First-principles data

## Na3Sr2Ca2In3O10 [C2/m]
r2SCAN results
volume per atom: 13.5 Å^3/atom

## Na3CaOF3 [Pm-3m]
HSE06 results
calculated minimum direct energy gap: 3.72 eV

## AlF3 [Pm-3m], (110) face
r2SCAN results
γ_surf: 0.81 J m-2

## AgBe2AlTe4 [Pmn2_1], carriers: holes
HSE06 with spin-orbit coupling where it matters, at 300 K results
valence-band DOS effective mass md* from HSE06: 0.46 m0

## La3BiO4S2 [P3m1]
r2SCAN+rVV10 results
theoretical density: 6.47 g/cm^3
cohesive energy of the solid: 6.14 eV/atom

## MnNiAl2 [P4/mmm]
r2SCAN results
volume per atom: 12.7 Å^3/atom

## Cu2Mg2PH4Cl7 [Pc]
r2SCAN results
B0: 15 GPa

## Sr8AlV3O16 [C2/m]
r2SCAN+U results
theoretical density: 5.18 g/cm^3
formation energy with respect to competing phases: 14 meV/atom

## Mn3(AsO4)2 [P4_332], (100) face
r2SCAN+U results
ionisation energy: 4.98 eV

## Mg3Zn5Pt4O16 [P2], (010) face
r2SCAN results
remark: may be polar
γ_surf: 1.83 J m-2

## Co8Ge13Te11 [P1]
r2SCAN results
calculated minimum direct energy gap: 0.57 eV

## CaBeO2 [I-42d]
HSE06 results
calculated minimum direct energy gap: 6.74 eV